DFT results

According to DFT-r2SCAN, manganese atom replacing nickel at the Σ3 [11̄0](112) symmetric tilt grain boundary in NiAl of CsCl type (ground-state solute position, one solute per 0.80 nm² of boundary) has a d_min(Mn-Al) at the Mn solute of 2.49 Å, a d_min(Mn-Ni) at the Mn solute of 2.79 Å, a Bader charge of the manganese solute of -0.68 e, a Hirshfeld magnetic moment of the Mn solute of 3.16 μ_B and a V_Vor(Mn solute) of 12.9 Å³.

At the DFT-r2SCAN level, substitutional Mn on the Al site at the Σ5 (310)[001] symmetric tilt grain boundary in L1₂-ordered Al₃Sc (ground-state solute position, one solute per 1.06 nm² of boundary) shows a d_min(Mn-Al) at the Mn solute of 2.54 Å, a d_min(Mn-Sc) at the Mn solute of 3.12 Å, a Bader charge of the manganese solute of -0.93 e, a Hirshfeld magnetic moment of the Mn solute of 3.10 μ_B and a V_Vor(Mn solute) of 15.8 Å³.